According to DFT (LDA), Ba2SrTeO6 [R-3] has a computed energy gap of 3.80 eV.